- XeF2/(2×1)-O/Mo(110) with half a monolayer of threefold-site O, coverage 0.89 per nm², reacted: split into Xe (unbound) and 2 × F (on Mo), 2 Xe-F bonds opened: vdW-DF2 shortest adsorbate–surface F–Mo distance 2.16 Å